First-principles data

centrosymmetric orthorhombic (Pbcn) HfO2 with La dopants on 6.25% and Nb dopants on 6.25% of the metal sites, fully relaxed, single Hf28La2Nb2O64 SQS by r²SCAN+rVV10 -> effective CN of O 2.8, d_mean(O), bond length 2.080 angstrom
antipolar orthorhombic (Pbca) HfO2 with Sc on 6.25% of the cation sites and Ta on 6.25% of the cation sites, stress-free, one quasi-random Hf28Sc2Ta2O64 cell by r²SCAN+rVV10 -> effective CN of O 3.4, d_mean(O), bond length 2.125 angstrom
gadolinium-doped tetragonal Hf0.5Zr0.5O2 (space group P42/nmc) with Gd on 6.25% of its cation sites and compensating vacancies on 1.56% of its O sites, fully relaxed, single Hf15Zr15Gd2O63 SQS by r²SCAN+rVV10 (remark: the tetragonal cell is distorted, and is tetragonal only on average; the atoms moved further after the cell was relaxed, which leaves some stress) -> effective CN of O 3.4, d_mean(O), bond length 2.151 angstrom
antipolar orthorhombic Hf0.5Zr0.5O2 (space group Pbca) with substitutional scandium at 6.25% of cation sites, charge-compensating vacancies at 1.56% of O sites and uncompensated vacancies at another 1.56% of O sites, fully relaxed, single Hf15Zr15Sc2O62 SQS by r²SCAN+rVV10 -> effective CN of O 3.4, d_mean(O), bond length 2.135 angstrom
wurtzite Al0.75Sc0.25N with O on 6.25% of the anion sites and compensating vacancies on 2.08% of the cation sites, (0001) film at +3% biaxial strain, one quasi-random Al35Sc12N45O3 cell by r²SCAN+rVV10 -> effective CN of O 2.7, d_mean(O), bond length 1.886 angstrom
monoclinic (P21/c) Hf0.5Zr0.5O2 with Ce on 6.25% of the cation sites, clamped to the polar phase's (001) plane at +1% biaxial strain, in its own lowest orientation, one quasi-random Hf15Zr15Ce2O64 cell by r²SCAN+rVV10 -> effective CN of O 3.4, d_mean(O), bond length 2.150 angstrom
vacancy-compensated Sr-doped Pca2₁ Hf0.5Zr0.5O2, Sr on 3.12% of cation sites and vacancies on 1.56% of O sites, (001) layer biaxially strained by -2%, one Zr16Hf15SrO63 quasirandom cell, no configurational averaging by r²SCAN+rVV10 -> effective CN of O 3.4, d_mean(O), bond length 2.121 angstrom
aluminum-doped tetragonal Hf0.5Zr0.5O2 (space group P42/nmc) with Al on 6.25% of its cation sites and compensating vacancies on 1.56% of its O sites, epitaxially strained to the (111) plane of the polar phase at +1% biaxial strain, in its own lowest-energy orientation, single Hf15Zr15Al2O63 SQS by r²SCAN+rVV10 (remark: the tetragonal cell is distorted, and is tetragonal only on average) -> effective CN of O 3.1, d_mean(O), bond length 2.103 angstrom
antipolar o-HfO2 (Pbca) with 12.5% of cation sites occupied by Gd and 12.5% by Nb, fully relaxed, single Hf24Gd4Nb4O64 SQS by r²SCAN+rVV10 -> effective CN of O 3.3, d_mean(O), bond length 2.131 angstrom
polar orthorhombic (Pca21) Hf0.5Zr0.5O2 with Si on 9.38% of the cation sites, fully relaxed, single Zr15Hf14Si3O64 SQS by r²SCAN+rVV10 -> effective CN of O 2.9, d_mean(O), bond length 2.054 angstrom
aluminum- and germanium-doped Pca2_1 HfO2 with the two dopants on 12.5% and 6.25% of the cation sites respectively and 3.12% of the O sites vacant for charge compensation, fully relaxed, single Hf26Al4Ge2O62 SQS by r²SCAN+rVV10 (remark: the polar phase is strongly distorted) -> effective CN of O 3.0, d_mean(O), bond length 2.056 angstrom
antipolar o-HfO2 (Pbca) with 12.5% of cation sites occupied by In and 12.5% by Nb, fully relaxed, single Hf24In4Nb4O64 SQS by r²SCAN+rVV10 -> effective CN of O 3.4, d_mean(O), bond length 2.123 angstrom
tetragonal (P42/nmc) Hf0.5Zr0.5O2 with Sr on 9.38% of the cation sites and compensating vacancies on 4.69% of the O sites, stress-free, one quasi-random Zr15Hf14Sr3O61 cell by r²SCAN+rVV10 (remark: the tetragonal cell is distorted, and is tetragonal only on average; nearer to cubic than to tetragonal) -> effective CN of O 3.4, d_mean(O), bond length 2.156 angstrom
t-phase Hf0.5Zr0.5O2 (space group P42/nmc) with 6.25 cation% Ti, epitaxially strained to the (111) plane of the polar phase at -3% biaxial strain, in its own lowest-energy orientation, single Hf15Zr15Ti2O64 SQS by r²SCAN+rVV10 (remark: the tetragonal cell is distorted, and is tetragonal only on average) -> effective CN of O 3.2, d_mean(O), bond length 2.117 angstrom
aluminum and tantalum co-doped tetragonal-phase HfO2 (P42/nmc), at 6.25% and 6.25% of cation sites, respectively, epitaxially strained to the (001) plane of the polar phase at +2% biaxial strain, in its own lowest-energy orientation, single Hf28Al2Ta2O64 SQS by r²SCAN+rVV10 (remark: the tetragonal cell is distorted, and is tetragonal only on average) -> effective CN of O 2.9, d_mean(O), bond length 2.080 angstrom
polar orthorhombic (Pca21) Hf0.5Zr0.5O2 with Ca on 3.12% of the cation sites and compensating vacancies on 1.56% of the O sites, (001) film at -2% biaxial strain, one quasi-random Zr16Hf15CaO63 cell by r²SCAN+rVV10 -> effective CN of O 3.4, d_mean(O), bond length 2.121 angstrom